Simulation summary

formula & space group & method & result \\
\hline
TiTe$_2$ (titanium ditelluride) & P$\bar{3}$c1 & r2SCAN+rVV10 & exfoliation energy (E$_{exf}$) 17.1 meV/Å² \\
NaNiAsO4 & R-3 & r2SCAN+U+rVV10 & site magnetic moment (max.) 1.71 Bohr magnetons; saturation magnetic polarisation J$_s$ 0.00 T; energy gain of the FM state over the most stable alternative spin configuration -5 meV per magnetic atom \\